DFT results

| compound | space group | theory | result |
|---|---|---|---|
| Zr2PdGe2 | C2/m | r2SCAN | bare plasma frequency ωpl 2.75 eV; root mean square (RMS) electron velocity on the Fermi surface 3.25 ×10⁵ m/s; λ × ρ0 23.3 ×10⁻¹⁶ Ω m²; minimum plasma frequency 2.46 eV; largest principal plasma frequency 3.00 eV; product of resistivity and electron mean free path along the most favourable axis 21.6 ×10⁻¹⁶ Ω m² |
| Mg3Y5 | P4/mmm, No. 123 | r2SCAN | bare plasma frequency ωpl 2.27 eV; root mean square (RMS) electron velocity on the Fermi surface 2.66 ×10⁵ m/s; λ × ρ0 27.4 ×10⁻¹⁶ Ω m²; minimum plasma frequency 1.01 eV; largest principal plasma frequency 2.69 eV; product of resistivity and electron mean free path along the most favourable axis 19.7 ×10⁻¹⁶ Ω m² |
| Cu9Ni3Sr | C2/m, No. 12 | r2SCAN | bare plasma frequency ωpl 4.07 eV; root mean square (RMS) electron velocity on the Fermi surface 4.45 ×10⁵ m/s; λ × ρ0 13.9 ×10⁻¹⁶ Ω m²; minimum plasma frequency 3.83 eV; largest principal plasma frequency 4.39 eV; product of resistivity and electron mean free path along the most favourable axis 11.8 ×10⁻¹⁶ Ω m² |
| Ni2Pt3 | P-1 | r2SCAN | bare plasma frequency ωpl 4.14 eV; root mean square (RMS) electron velocity on the Fermi surface 3.29 ×10⁵ m/s; λ × ρ0 11.5 ×10⁻¹⁶ Ω m²; minimum plasma frequency 3.72 eV; largest principal plasma frequency 4.51 eV; product of resistivity and electron mean free path along the most favourable axis 10.4 ×10⁻¹⁶ Ω m² |
| Hf4CN3 | Pm-3m, No. 221 | r2SCAN | bare plasma frequency ωpl 7.61 eV; root mean square (RMS) electron velocity on the Fermi surface 10.1 ×10⁵ m/s; λ × ρ0 8.80 ×10⁻¹⁶ Ω m² |
| Ni9TiHf2 | P4/mmm, No. 123 | r2SCAN | bare plasma frequency ωpl 2.12 eV; root mean square (RMS) electron velocity on the Fermi surface 3.56 ×10⁵ m/s; λ × ρ0 51.1 ×10⁻¹⁶ Ω m²; minimum plasma frequency 1.59 eV; largest principal plasma frequency 2.34 eV; product of resistivity and electron mean free path along the most favourable axis 44.5 ×10⁻¹⁶ Ω m² |
| Pt7HfSi2 | I4/mmm, No. 139 | r2SCAN | bare plasma frequency ωpl 4.57 eV; root mean square (RMS) electron velocity on the Fermi surface 7.59 ×10⁵ m/s; λ × ρ0 19.4 ×10⁻¹⁶ Ω m²; minimum plasma frequency 4.04 eV; largest principal plasma frequency 4.81 eV; product of resistivity and electron mean free path along the most favourable axis 18.2 ×10⁻¹⁶ Ω m² |
| Co2BaGeP | I4mm, No. 107 | r2SCAN | bare plasma frequency ωpl 3.50 eV; root mean square (RMS) electron velocity on the Fermi surface 4.66 ×10⁵ m/s; λ × ρ0 20.0 ×10⁻¹⁶ Ω m²; minimum plasma frequency 2.67 eV; largest principal plasma frequency 3.85 eV; product of resistivity and electron mean free path along the most favourable axis 16.3 ×10⁻¹⁶ Ω m² |
| Cu2Ca3Sb3 | Cmcm, No. 63 | r2SCAN | bare plasma frequency ωpl 2.50 eV; root mean square (RMS) electron velocity on the Fermi surface 4.66 ×10⁵ m/s; λ × ρ0 39.2 ×10⁻¹⁶ Ω m²; minimum plasma frequency 2.16 eV; largest principal plasma frequency 2.97 eV; product of resistivity and electron mean free path along the most favourable axis 29.0 ×10⁻¹⁶ Ω m² |
| Rb3Ce3GeS8 | R-3m | r²SCAN+rVV10 | bare plasma frequency ωpl 0.15 eV; root mean square (RMS) electron velocity on the Fermi surface 0.14 ×10⁵ m/s; λ × ρ0 354 ×10⁻¹⁶ Ω m²; minimum plasma frequency 0.02 eV; largest principal plasma frequency 0.18 eV; product of resistivity and electron mean free path along the most favourable axis 239 ×10⁻¹⁶ Ω m² |
| ZrVIr | Amm2 | r2SCAN | bare plasma frequency ωpl 1.93 eV; root mean square (RMS) electron velocity on the Fermi surface 2.07 ×10⁵ m/s; λ × ρ0 30.4 ×10⁻¹⁶ Ω m²; minimum plasma frequency 1.82 eV; largest principal plasma frequency 2.10 eV; product of resistivity and electron mean free path along the most favourable axis 29.2 ×10⁻¹⁶ Ω m² |
| Y3Pt2AuZn3 | P-62m | r2SCAN | bare plasma frequency ωpl 4.08 eV; root mean square (RMS) electron velocity on the Fermi surface 4.47 ×10⁵ m/s; λ × ρ0 14.3 ×10⁻¹⁶ Ω m²; minimum plasma frequency 3.24 eV; largest principal plasma frequency 5.38 eV; product of resistivity and electron mean free path along the most favourable axis 8.68 ×10⁻¹⁶ Ω m² |